{"formula": "zinc-blende GeC", "sg": "F-43m", "xc": "PBE+D3(BJ)", "volume [Å³/atom]": 12.1}
{"formula": "Cd6S3SeTe2", "sg": "Pmm2", "xc": "LDA", "hole mass (harmonic mean over directions) [m_e]": 0.133}
{"formula": "mohite (Cu₂SnS₃)", "xc": "HSE06", "remark": "doubtful: the step to a band edge, which was taken from another method's bands, may not hold here", "calculated band gap [eV]": 0.54}
{"formula": "4H-SiC", "case": "-4.5% biaxial strain in the (0001) plane, other dimensions held", "measured": "unstrained SiC (4H, P63mc): band gap = 3.2 eV (300 K)", "xc": "PBEsol", "calculated band gap [eV]": 1.72}
{"formula": "CuC5N3H4S", "sg": "P21", "xc": "PBE+D3(BJ)", "calculated band gap [eV]": 1.28}
{"formula": "ZrTi3Se8", "sg": "P-4m2", "case": "-1% biaxial strain in the (100) plane", "xc": "GFN1-xTB (tight binding)", "calculated band gap [eV]": 0.00}
{"formula": "Mg₂TiGeO₆", "sg": "R3, rhombohedral", "case": "-0.5% uniaxial strain along [0001]", "xc": "MACE-MPA-0+D3(BJ) (machine-learned potential)", "energy relative to the unstrained cell [meV/atom]": 0.192, "uniaxial stress, positive in tension [GPa]": -1.220}
{"formula": "Ge₃N₄", "sg": "I-43d, cubic", "measured": "Ge3N4 (phase not stated): formation enthalpy = -65.3 kJ/mol (298 K)", "xc": "PBEsol", "formation energy [eV/atom]": -0.14}
{"formula": "WS₃", "sg": "Pm-3m, cubic", "xc": "PBEsol", "density [g/cm³]": 4.665, "mean distance to the nearest neighbour [Å]": 2.318, "lattice constant a [Å]": 4.637, "mean distance from the S site to its 2 nearest neighbours [Å]": 2.318}
{"formula": "ZrTi3Si4", "sg": "P21/m", "xc": "r²SCAN", "volume [Å³/atom]": 15.5}
{"formula": "Mg₂Zn₂Si₄P₃N₅", "sg": "P1, triclinic", "case": "-1% uniaxial strain along [100]", "xc": "PBE", "hole mass (harmonic mean over directions) [m_e]": 1.612, "energy relative to the unstrained cell [meV/atom]": 1.044, "uniaxial stress, positive in tension [GPa]": -2.409}
{"formula": "Rb₅NaSe₃", "sg": "P-62m, hexagonal", "xc": "PBE", "formation energy [eV/atom]": -0.93}
{"formula": "Ru₁₁Ni", "sg": "Pmm2, orthorhombic", "xc": "PBE", "volume [Å³/atom]": 13.6}
{"formula": "ZnSiN₂", "sg": "P3m1, trigonal", "case": "at 4.5 GPa", "xc": "GLLB-SC", "calculated smallest direct gap [eV]": 1.865}
{"formula": "Ta₂O₅", "sg": "I4/mmm, tetragonal", "measured": "Ta2O5 (phase not stated): density = 8.24 g/cm³", "xc": "PBEsol", "density [g/cm³]": 5.551, "mean distance to the nearest neighbour [Å]": 1.909, "lattice constant a [Å]": 5.251, "lattice constant c [Å]": 9.588, "shortest distance from Ta to another atom [Å]": 1.887}
{"formula": "SnPtTe₄", "case": "sheet", "xc": "r²SCAN", "electron affinity [eV]": 4.83}
{"formula": "Sc₂AlN₃", "sg": "C2/m, monoclinic", "xc": "PBEsol", "remark": "doubtful: the gap is so narrow that the bands may be inverted", "mean electron effective mass [m_e]": 0.22}
{"formula": "RuCu₂Al₆", "sg": "I4/mmm, tetragonal", "case": "+3% biaxial strain in the (001) plane, other dimensions held", "xc": "PBEsol", "density of states within about 0.2 eV of the Fermi level [states/eV per atom]": 0.429, "mean in-plane stress, positive in tension [GPa]": 6.309}
{"formula": "GeSi3C3Sn", "sg": "Pm", "xc": "PBE", "remark": "doubtful: it includes the strain energy of another functional's geometry", "formation energy [eV/atom]": 0.46}
{"formula": "TiVCu₃In₃", "sg": "P4mm, tetragonal", "xc": "SevenNet-0 (machine-learned potential)", "remark": "doubtful: it relaxed to a cell whose proportions differ from the given one's by over 8%", "bulk modulus [GPa]": 94}
{"formula": "BAl₃N₄", "sg": "P3m1, trigonal", "xc": "PBE", "calculated smallest direct gap [eV]": 4.196}
{"formula": "PbSi5N8", "sg": "Pm", "xc": "MACE-MPA-0 (machine-learned potential)", "formation energy [eV/atom]": -0.67}
{"formula": "NbC", "sg": "Fm-3m, cubic", "case": "on the lattice of ZrC", "measured": "unstrained NbC (Fm-3m): zone-centre TO phonon = 567 cm⁻¹ (zone-centre optical mode, TO and LO not distinguished)", "xc": "PBEsol", "remark": "without LO-TO splitting", "highest zone-center phonon frequency [cm-1]": 384}
{"formula": "K₅NaSe₃", "sg": "P-62m, hexagonal", "xc": "PET-OMAD-S (machine-learned potential)", "formation energy [eV/atom]": -0.92}
{"formula": "Ta₄WN₅", "sg": "P-6m2, hexagonal", "xc": "PBEsol", "formation energy [eV/atom]": -1.14}
{"formula": "orthorhombic NiGe", "case": "-0.8% biaxial strain in the (001) plane", "xc": "PBE", "longest distance from Ni to its first shell of neighbours [Å]": 2.827, "strain normal to the (001) plane [%]": 0.860}
{"formula": "Ba₂AgSb", "sg": "Fm-3m, cubic", "case": "-1.5% biaxial strain in the (001) plane", "xc": "SevenNet-l3i5 (machine-learned potential)", "volume [Å³/atom]": 36.6}
{"formula": "TiN", "xc": "PBEsol", "density of states within about 0.2 eV of the Fermi level [states/eV per atom]": 0.400, "mean Fermi velocity [10⁵ m/s]": 7.391}
{"formula": "O3-NaRhO₂", "sg": "R-3m, rhombohedral", "case": "+1.5% biaxial strain in the (0001) plane, other dimensions held", "xc": "PBEsol", "energy relative to the unstrained cell [meV/atom]": 5.041, "mean in-plane stress, positive in tension [GPa]": 5.313}
{"formula": "InB₄P₅", "sg": "Cm, monoclinic", "xc": "PET-OMat-S (machine-learned potential)", "elastic Debye temperature [K]": 688.8}
{"formula": "IrCu", "sg": "Cmmm", "xc": "PBE", "density [g/cm³]": 15.47, "mean distance to the nearest neighbour [Å]": 2.601, "lattice constant a [Å]": 2.688, "lattice constant b [Å]": 4.585, "lattice constant c [Å]": 4.454, "mean distance from the Ir site to its 10 nearest neighbours [Å]": 2.641}
{"formula": "α-Rh₂O₃", "case": "-1.5% biaxial strain in the (10-10) plane", "measured": "unstrained Rh2O3 (corundum, low-temperature modification, R-3c): a = 5.108, c = 13.87 Å; unstrained Rh2O3 (hexagonal, R-3c): density = 8.2 g/cm³ (298 K)", "xc": "PBE", "lattice constant c [Å]": 13.83, "density [g/cm³]": 7.852, "mean distance to the nearest neighbour [Å]": 2.036, "shortest distance from O to its first shell of neighbours [Å]": 2.033, "longest distance from O to its first shell of neighbours [Å]": 2.086, "strain normal to the (10-10) plane [%]": 1.573}